DFT results

crystal	case	theory	remark	result
reaction Ru(chd)* + O* → Ru(cyclo[CH2CHCHCHCHCH])* + OH* on Ru(10-15)	chd: 1,3-cyclohexadiene	harmonic transition-state theory on rev-vdW-DF2	this method missed its lab check on barriers; the barrier may be far too high, as the path may not begin at the reactant's lowest pose	lg(k_f/s⁻¹) at 200 °C, site-normalised, unit coverages -0.3; lg(k_f/s⁻¹) at 300 °C, site-normalised, unit coverages 2.0; lg(k_f/s⁻¹) at 400 °C, site-normalised, unit coverages 3.7; log10 of the reverse reaction rate per site in s⁻¹ at unit coverages and 300 °C 1.5
CoSi₂	open [11-2] step on the (111) surface, fluorite structure, unreconstructed, terrace ending in a whole Si-Co-Si layer, one layer high, from the vicinal (132) surface with terraces 7.5 Å wide, second lowest-energy edge termination in PBEsol at midway chemical potentials, whose least coordinated atom is Si with 5 neighbours, stoichiometric, for the Si atom with 9 neighbours within 2.76 Å	PBEsol	-	displacement Δz from the ideal bulk site along the outward normal of the vicinal surface 0.00 Å; mean bond strain with respect to the bulk crystal -0.4 %